Simulation summary

Q: What does HSE06 hybrid DFT give for Cu<sub>Ge</sub> in rutile germanium oxide (P4<sub>2</sub>/mnm) (charge +1, S = 2, approximately C2v symmetry)?
A: The total spin population on the Cu atoms is 1.12 electrons, the total spin population on the Ge atoms is -0.04 electrons and the total spin population on the O atoms is 2.92 electrons.